First-principles data

Task: estimate the r²SCAN result for tetragonal Ga2ZnS4 (space group P-42m, #111) (remark: without LO-TO splitting).
Answer: ω_max(Γ) 354 cm^-1

Task: estimate the r²SCAN result for tetragonal Au2BaO2 (space group I41/amd, #141).
Answer: net magnetization 0.0 μ_B/atom

Task: estimate the r²SCAN+U+rVV10 result for orthorhombic AgFeO4Se (space group Pbca, #61).
Answer: net magnetization 0.0 μ_B/atom

Task: estimate the SCAN result for La2MoO6 (space group P-3c1).
Answer: E_form -3.1 eV per atom

Q: What does r²SCAN give for the (10-11) rhombohedral WBeN2 surface (space group R3m, #160) (remark: may be polar)?
A: The E_surf is 2.5 J m-2.

Q: What does r²SCAN give for monoclinic ScCo2Sr2N3 (space group P2/m, #10)?
A: The net magnetization is 0.0 μ_B/atom.

Q: What does r²SCAN give for SrCuAsF7 (space group P21/m)?
A: The maximum local magnetic moment is 0.77 μ_B, the net magnetization is 0.00 T and the E(lowest non-FM order) − E(FM) is -1 meV per magnetic atom.

Task: estimate the r²SCAN result for hexagonal AlCr5C4 (space group P63/mmc, #194).
Answer: volume 10 Å^3/atom

Q: What does r²SCAN+U give for orthorhombic Cr2SrO4 (space group Pnma, #62)?
A: The E_form is -2.6 eV per atom.

Q: What does r²SCAN give for orthorhombic WScGe2 (space group Cmmm, #65)?
A: The volume is 17 Å^3/atom.

Q: What does r²SCAN give for monoclinic MgSi5 (space group P21/m, #11)?
A: The volume is 20 Å^3/atom.

Task: estimate the r²SCAN result for tetragonal Mn2ThSi2 (space group I4/mmm, #139).
Answer: theoretical density 7.49 g/cc, energy above the lowest-energy combination of other phases -104 meV atom⁻¹, crystal binding energy relative to isolated atoms 4.98 eV per atom and electronic DOS g(EF) 0.36 per eV per atom